DFT results

Li5Mg3Pd5Ge5 (R3m, no. 160) / DFT-r2SCAN / formation energy per atom -0.5 eV per atom
PaO2Br (Cmcm) / DFT-r2SCAN / formation energy per atom -3.3 eV per atom
PbLuCuSe2S (Cmcm) / DFT-r2SCAN / formation energy per atom -1.2 eV per atom
ZnIn4Sb5 (I-4, no. 82) / r2SCAN+rVV10 / formation energy per atom -0.1 eV per atom